Computed values

At the r²SCAN+rVV10 level, a surface Pt atom (bonded to 9 Pt, and to Cl of the adsorbate; level with the adsorbate-free surface's top heavy atom; one of 4 alike) beside the adsorbed product of the step HfCl4 → HfCl3* + Cl* on pristine platinum (111) substrate (surface coverage 0.94 nm⁻²) (remark: the program warned about the relaxation's electronic state; the product may have lower forms) shows a shortest bond length Pt-Pt of 2.68 Å, a longest bond length Pt-Pt of 3.00 Å and a bond length Pt-Cl (to the adsorbate) of 2.48 Å.